{"formula": "CH2N adsorbed on Mo/Si-terminated tetragonal MoSi2(110)", "xc": "rev-vdW-DF2", "remark": "this method missed its lab check", "formation energy taking CH4(g), NH3(g) and H2(g) as reference states [eV]": 0.44}
{"formula": "a-Si3N4 with 4.3 NH2/nm² and 4.3 NH/nm²", "case": "reaction N-H* + Ru(C6H6)(chd) → N-Ru(chd)(C6H6·H)* (Ru(C6H6)(chd) = (benzene)(1,3-cyclohexadiene)ruthenium), lateral cell area: 1.16 nm²", "xc": "HSE06-D3(BJ)//r2SCAN+rVV10", "remark": "not checked against measurements; its edge-sharing tetrahedra may be unusually reactive; one patch of a glass that a learned potential made; the slab has a lower form", "reaction energy from the separated reactants to the adsorbed products, with the surface annealed [eV]": 0.61}